Simulation summary

When the encounter complex of NbI5 and (CH3)2NNH2 in the gas-phase protolysis yielding Nb(CH3N(CH3)NH)I4 and HI (singlet) is calculated with r2SCAN-D4//ωB97X-D3(BJ) (remark: not checked against measurements), the ΔH(298 K) relative to separated reactants is -70.2 kJ/mol. When the reactant complex of the gas-phase ligand exchange BCl3 + Si(CH3)3(N(CH3)2) → BCl2N(CH3)2 + SiCl(CH3)3 (singlet) is calculated with PW6B95-D3(BJ)//ωB97X-D3(BJ) (remark: not checked against measurements), the ΔH(298 K) relative to separated reactants is -105.7 kJ/mol. When the complex of TaH4I with AlH2I formed when TaH3I2 and AlH3 exchange ligands in the gas phase (singlet) is calculated with PBE0-D3(BJ)//ωB97X-D3(BJ) (remark: not checked against measurements), the ΔH(298 K) relative to separated reactants is -163.0 kJ/mol. When the pre-reactive complex for the protonolysis reaction IrCl(CO)3 + H2O2 → Ir(OOH)(CO)3 + HCl in the gas phase (singlet) is calculated with PBE0-D3(BJ)//ωB97X-D3(BJ) (remark: not checked against measurements), the ΔH(298 K) relative to separated reactants is -22.8 kJ/mol. We ran PW6B95-D3(BJ)//ωB97X-D3(BJ) on the reactant complex of the gas-phase protolysis TaH2(CH3O)Cp2 + CH3OH → TaH(CH3O)2Cp2 + H2 (singlet) (remark: not checked against measurements) and found that its ΔH(298 K) relative to separated reactants is -43.2 kJ/mol. We ran PW6B95-D3(BJ)//ωB97X-D3(BJ) on the reactant complex of the gas-phase oxygen transfer TaHCp2 + N2O → TaH(O)Cp2 + N2 (triplet) (remark: not checked against measurements; strong spin-orbit coupling is left out) and found that its ΔH(298 K) relative to separated reactants is -47.1 kJ/mol. When the reactant complex of the gas-phase oxidative addition Ru(dmbd)(CO)2 + H2S → RuH(dmbd)(SH)(CO)2 (singlet; dmbd: 2,3-dimethylbutadiene) is calculated with PBE0-D3(BJ)//ωB97X-D3(BJ) (remark: not checked against measurements), the ΔH(298 K) relative to separated reactants is -94.9 kJ/mol. When the product complex of the gas-phase oxygen transfer IrCp + N2O → IrOCp + N2 (triplet) is calculated with PW6B95-D3(BJ)//ωB97X-D3(BJ) (remark: not checked against measurements; strong spin-orbit coupling is left out), the ΔH(298 K) relative to separated reactants is -353.9 kJ/mol. We ran ωB97M-V//ωB97X-D3(BJ) on a protonolysis intermediate (Pt(CH3O)F5 + CH3OH → Pt(CH3O)2F4 + HF, gas phase) (triplet, whose only reacting bonds are the old Pt-F and the new H-F) (remark: not checked against measurements; a species has a lower, rearranged form; strong spin-orbit coupling is left out) and found that its ΔH(298 K) relative to separated reactants is -43.1 kJ/mol. When an intermediate of the gas-phase ligand exchange Mo((CH3)3CN)2(N(CH3)2)2 + AlH(CH3)2 → MoH((CH3)3CN)2(N(CH3)2) + Al(N(CH3)2)(CH3)2 (singlet, with both the old and the new bonds) is calculated with r2SCAN-D4//ωB97X-D3(BJ) (remark: not checked against measurements), the ΔH(298 K) relative to separated reactants is -142.6 kJ/mol. We ran PBE0-D3(BJ)//ωB97X-D3(BJ) on the reactant complex of the gas-phase protolysis Cu(iPr-amd) + HN(CH3)2 → Cu(N(CH3)2) + HiPr-amd (singlet; HiPr-amd: N,N'-diisopropylacetamidine, iPr-amd: N,N'-diisopropylacetamidinate) (remark: not checked against measurements) and found that its ΔH(298 K) relative to separated reactants is -130.1 kJ/mol. We ran PBE0-D3(BJ)//ωB97X-D3(BJ) on the product complex (PC) for the silylation In(CH3)3(g) + Si2Cl6(g) → In(SiCl3)(CH3)2(g) + SiCl3CH3(g) (singlet) (remark: not checked against measurements) and found that its ΔH(298 K) relative to separated reactants is -110.1 kJ/mol. We ran PW6B95-D3(BJ)//ωB97X-D3(BJ) on the reactant complex of the gas-phase abstraction Ir(Me-amd)(CO)2 + OH → Ir(CH3NC(CH2)NCH3)(CO)2 + H2O (doublet; Me-amd: N,N'-dimethylacetamidinate) (remark: not checked against measurements) and found that its ΔH(298 K) relative to separated reactants is -114.6 kJ/mol. When the encounter complex of ReF6 and HN(CH3)2 in the gas-phase protolysis yielding Re(N(CH3)2)F5 and HF (doublet) is calculated with r2SCAN-D4//ωB97X-D3(BJ) (remark: not checked against measurements; strong spin-orbit coupling is left out), the ΔH(298 K) relative to separated reactants is -82.9 kJ/mol. When the reactant complex of the gas-phase reaction Si(CH3)2(N(CH3)2)2 + Si(NH2)(OSiH3)3 → Si(CH3)2(NH2)(N(CH3)2) + Si(OSiH3)3(N(CH3)2) (singlet; second reactant: a molecular model of an amino group on oxide; surface modeled: silicon oxynitride) is calculated with PW6B95-D3(BJ)//ωB97X-D3(BJ) (remark: not checked against measurements), the ΔH(298 K) relative to separated reactants is -29.4 kJ/mol. We ran PW6B95-D3(BJ)//ωB97X-D3(BJ) on the complex of WH4Cl2 with SiH3Cl formed when WH3Cl3 and SiH4 exchange ligands in the gas phase (singlet) (remark: not checked against measurements) and found that its ΔH(298 K) relative to separated reactants is 14.1 kJ/mol.